Heusler FeCo2In in Fm-3m by GGA-PBEsol => calculated E_g 0.00 eV
LiAgO in I4/mmm by r2SCAN+D3(BJ)-ATM (remark: without LO-TO splitting) => maximum zone-center phonon frequency (no LO-TO splitting) 653 cm-1
Nb4CN3 in C2/m, C2/m-ordered by GGA-PBEsol (remark: doubtful: it includes the strain energy of another functional's geometry) => energy per atom referenced to the Pmm2 atomic arrangement -2.837 meV atom⁻¹
ordered Sn0.4Ge0.6Te in Cm, biaxial ε_∥ = +1.6%, (001) plane by GGA-PBE => calculated E_g 0.21 eV
SnZr3Ge4 in P3m1 by PET-MAD-S 1.6 (machine-learned potential) => ΔH_f 0.00 eV per atom
CdSc2SnO6 in P-6m2 by r²SCAN => lattice parameter a 3.528 Å, cell length c 12.23 Å, ρ 5.252 g/cm3, ⟨d_NN⟩ 2.041 Å, minimum first-shell coordination distance d_min of Sc 2.106 Å, longest Sc bond length in the first coordination shell 2.378 Å
beta-lithium aluminide in Fd-3m, under an applied pressure of 7.5 GPa by r²SCAN => mean density of states in a window of roughly ±0.2 eV centred on E_F 0.120 states/eV per atom, temperature of fusion (T_fus) 1354 K [observed: LiAl (Fd-3m) at ambient pressure: melting point = 993 K]
TiMoTe4 in Pmn21 by PBE+D3(BJ) => lattice parameter a 3.412 Å, cell length b 6.562 Å, cell length c 13.06 Å, ρ 7.428 g/cm3, ⟨d_NN⟩ 2.731 Å
Ba2TiSnO6 in P4/mmm by MACE-MPA-0 (machine-learned potential) => ΔH_f -2.76 eV per atom
TaNbO5 in Pmc21, biaxial ε_∥ = -1.5%, (001) plane by GGA-PBEsol => calculated E_g 2.76 eV
Al4SbAs3 in P-43m by PET-MAD-S 1.6+D3(BJ) (machine-learned potential) => B_0 64 GPa
NiMo2 in Fm-3m by PET-OMat-S (machine-learned potential) => lowest zone-centre optic mode frequency (negative when imaginary) 162.6 cm-1
lanthanum orthotantalate (LaTaO4) in C2/c by HSE03 => calculated E_g 5.35 eV
MgZnW2O8 in P2, -1.2% uniaxial strain along [001] by GGA-PBEsol => calculated E_g 3.07 eV
zinc-blende aluminum monophosphide, uniaxial strain ε = -4.5% along [110] by r2SCAN+D3(BJ) => lowest zone-centre optic mode frequency (negative when imaginary) 449.8 cm-1
SrTi2HfO6 in R32, under an applied pressure of 1.5 GPa by GGA-PBE => lattice parameter a 5.581 Å, cell length c 13.13 Å, ρ 6.439 g/cm3, ⟨d_NN⟩ 2.024 Å, minimum first-shell coordination distance d_min of Hf 2.040 Å, longest Hf bond length in the first coordination shell 2.040 Å